When Ag3TeS (R-3) is calculated with r2SCAN, the Fermi-level DOS including spin-orbit effects is 0.57 per eV per atom.